At the DD-PBE0 on HSE06 geometries level, the (Li_Al + Ga_Al) complex in AlN (charge +1, spin 3/2, about Cs symmetry, nucleus: Al with 4 N at 1.87 to 1.89 Å, 1.89 Å from the atom with the most spin, mean of 2 alike) shows a quadrupole coupling eQVzz/h of ²⁷Al of 3.98 MHz and a net spin on the atom (in its Voronoi cell) of -0.003 electrons. According to DD-PBE0 on HSE06 geometries, interstitial Ni in alpha-Al2O3 (R-3c) (charge +1, spin 1/2, about Ci symmetry, nucleus: Al with 6 O at 1.84 to 2.01 Å and 1 Ni at 2.18 Å, 2.18 Å from the atom with the most spin, mean of 2 alike) has a quadrupole coupling eQVzz/h of ²⁷Al of -4.45 MHz and a net spin on the atom (in its Voronoi cell) of -0.007 electrons.